DFT results

| Crystal | Symmetry | Functional | Remark | Result |
|---|---|---|---|---|
| NiCu<sub>2</sub>Si (nickel copper silicide) | I-4m2, tetragonal | PBEsol | - | minimum optical phonon frequency ω<sub>min</sub> at the Γ point (imaginary modes negative) 145.3 1/cm |
| NaPSe<sub>3</sub> | P-1, triclinic | PBEsol | - | minimum optical phonon frequency ω<sub>min</sub> at the Γ point (imaginary modes negative) 38.55 1/cm; mean electronic dielectric constant ε<sub>∞</sub> 8.665; long-wavelength refractive index n<sub>∞</sub> averaged over polarisation directions 2.944 |
| Hf<sub>2</sub>CBi | P6<sub>3</sub>/mmc, hexagonal | SevenNet-0 (machine-learned potential) | - | minimum optical phonon frequency ω<sub>min</sub> at the Γ point (imaginary modes negative) 30.44 1/cm |
| La<sub>6</sub>PSb<sub>5</sub> | C2/m, monoclinic | PBEsol | - | minimum optical phonon frequency ω<sub>min</sub> at the Γ point (imaginary modes negative) 66.08 1/cm |
| V2Se3 | P21/m | PET-OMat-S (machine-learned potential) | - | minimum optical phonon frequency ω<sub>min</sub> at the Γ point (imaginary modes negative) 83.14 1/cm |
| SrCaGe (strontium calcium germanide) | P-62m, hexagonal | PBEsol | - | minimum optical phonon frequency ω<sub>min</sub> at the Γ point (imaginary modes negative) 74.28 1/cm |
| Ta<sub>4</sub>Pd intermetallic | Fmmm, orthorhombic | EAM (force field) | doubtful: it relaxed to a cell whose proportions differ from the given one's by over 8% | minimum optical phonon frequency ω<sub>min</sub> at the Γ point (imaginary modes negative) 35.54 1/cm |
| Ag<sub>2</sub>Te<sub>2</sub>Se | C2/m, monoclinic | PBEsol | - | minimum optical phonon frequency ω<sub>min</sub> at the Γ point (imaginary modes negative) 45.59 1/cm |
| PdNiSn intermetallic | P2<sub>1</sub>/m, monoclinic | PET-OMat-S (machine-learned potential) | - | minimum optical phonon frequency ω<sub>min</sub> at the Γ point (imaginary modes negative) 71.02 1/cm |
| ZrTiTe<sub>3</sub> (zirconium titanium telluride) | P2<sub>1</sub>/m, monoclinic | PET-MAD-S 1.6 (machine-learned potential) | - | minimum optical phonon frequency ω<sub>min</sub> at the Γ point (imaginary modes negative) 64.46 1/cm |
| BaAuSn intermetallic | P-6m2, hexagonal | PBEsol | - | minimum optical phonon frequency ω<sub>min</sub> at the Γ point (imaginary modes negative) 73.02 1/cm |
| Rb<sub>2</sub>CdF<sub>2</sub>Cl<sub>2</sub> | I4/mmm, tetragonal | PBEsol | - | minimum optical phonon frequency ω<sub>min</sub> at the Γ point (imaginary modes negative) 52.29 1/cm |